Crystal & Space group & Case & Functional & Remark & Result \\
\hline
GaCuZr & #44 & - & PBEsol & - & density of states within about 0.4 eV of the Fermi level 0.641 states/eV per atom \\
Pd3ZrGe2 & #26 & Na_Zr, 1 in every 4 substituted & PBEsol & - & density of states within about 0.4 eV of the Fermi level 0.487 states/eV per atom \\
GaZn2V & #123 & Zn_Ga×, supercell of 32 atoms & r2SCAN+SOC & - & density of states within about 0.4 eV of the Fermi level 0.329 states/eV per atom \\
In5La3 & #63 & Sn_In (site 3 of 3), 1 in every 20 substituted & PBEsol & - & density of states within about 0.4 eV of the Fermi level 0.733 states/eV per atom \\
A15 Mo3Ge & Pm-3n & Mg substituting for Ge, 1 in 8 & MS-PBEl & - & density of states within about 0.4 eV of the Fermi level 0.491 states/eV per atom \\
ordered Zr0.5Ti1.5CS & #156 & C_S× (next to 6 Ti), supercell of 32 atoms & revTPSS & - & density of states within about 0.4 eV of the Fermi level 0.315 states/eV per atom \\
TiS & #194 & - & r²SCAN & - & density of states within about 0.4 eV of the Fermi level 0.612 states/eV per atom \\
Y4AsP2Se & #10 & Te_Se, 1 in every 4 substituted & rev-vdW-DF2 & - & density of states within about 0.4 eV of the Fermi level 0.234 states/eV per atom \\
In4N2PSb & #38 & S_Sb, 1 in every 4 substituted & r2SCAN+SOC & - & density of states within about 0.4 eV of the Fermi level 0.126 states/eV per atom \\
La2MnIr3Si4 & P-4m2 & neutral Si vacancy (site 2 of 3), 30-atom cell & r²SCAN & - & density of states within about 0.4 eV of the Fermi level 0.613 states/eV per atom; spin polarisation near the Fermi level 3.54 %; net spin moment of the cell 9.882 μB; largest spin moment on one atom 3.605 μB \\
Al9YCa2 & #166 & - & MS0 & doubtful & density of states within about 0.4 eV of the Fermi level 0.366 states/eV per atom \\
WAl5 & P6322 & Zn substituting for W, 1 in 8 & mBEEF & - & density of states within about 0.4 eV of the Fermi level 0.251 states/eV per atom \\